Q: What does rev-vdW-DF2 give for the reaction HCOOH* → HCO* + OH* on Ru(0001) precovered with 2.9 tmm per nm² (1.02 nm² cell, tmm: trimethylenemethane) (remark: this method missed its lab check on clean surfaces' barriers; any barrier to entering the layer is left out)?
A: The energy of the activated complex relative to the reactant in the gas phase is -0.30 eV.

Q: What does PBEsol on HSE06 geometries give for a Zr–F defect pair (ZrAl–FO) in alpha-Al2O3 (charge -1, spin 1/2, about C1 symmetry, nucleus: Al with 1 F at 1.73 Å and 5 O at 1.88 to 1.98 Å, 3.1 Å from the atom with the most spin) (remark: the isotropic part lacks core polarization)?
A: The a_iso(²⁷Al) is 20.3 MHz and the ²⁷Al dipolar hyperfine coupling b (A∥ = a_iso + 2b) is 3.25 MHz.

Task: estimate the RPBE on r2SCAN geometries result for vacancy-mediated migration of Mn in NbSi2 (P6222, no. 180) (occupying the Nb lattice site, associated with a missing Nb atom) (remark: not checked against measurements).
Answer: solute–vacancy binding energy (positive = attractive) 0.25 eV

Task: estimate the LAK ΔSCF on r2SCAN geometries result for a Ga atom (neighbours O at 1.95, 1.96, 1.98 and 2.12 Å; H at 1.55 Å; nearest metal Ga at 2.82 Å; 1.55 Å from the defect) at interstitial H (charge -1; as H on metal; nearest metals Ga at 1.5 Å, Zn at 2.1 Å, Ga at 2.7 Å, Zn at 2.9 Å and Ga at 3.1 Å) in amorphous gallium-zinc oxide (1:1 Ga:Zn) (remark: not checked against measurements; a learned potential made the glass; usually not the lowest form at this charge; includes a lasting rearrangement of the glass; without the cell's charged background, about 0.2 eV higher per unit of positive charge).
Answer: Ga 2p binding energy relative to the average for gallium in the defect-free film -0.18 eV

Task: estimate the PBE0-D3(BJ)//ωB97X-D3(BJ) result for the gas-phase protolysis Ga(CH3)(OH)2 + H2O → Ga(OH)3 + CH4 (remark: the same calculation in ωB97M-V missed its lab check on activation energies).
Answer: activation enthalpy ΔH‡ at 298 K for the singlet pathway from isolated reactants 62.1 kJ mol⁻¹

Q: What does optB86b-vdW on r2SCAN geometries give for a Bi substitutional on Al in Al1 Rh1 (Pm-3m) (chemical-potential range limited by precipitation of the pure elements or by vacancies forming spontaneously, without other compounds as competing phases) (remark: not checked against measurements)?
A: The defect formation energy of dissolved Bi, Rh-rich chemical potentials, bulk Bi reference is 2.85 eV and the defect formation energy of dissolved Bi, Al-rich chemical potentials, bulk Bi reference is 4.58 eV.

Q: What does ωB97M-V/SMD//B3LYP-D4 with no outer waters give for the aqueous [Ag(C2H2N3)2]⁻ ion (linear, singlet, ligand bound by 2 ring N; ligand, in any protonation state: 1,2,4-triazole)?
A: The Wiberg index of the bond between silver and the ligand's endocyclic nitrogen is 0.31.

Task: estimate the rev-vdW-DF2 result for the reaction PtO(Cp)* → PtO* + (Cp)* on Pt(111) (remark: this method missed its lab check; an adsorbate's ring lies on the surface, and has nearly left its metal).
Answer: activation energy (Ea) relative to the adsorbed reactant state 0.68 eV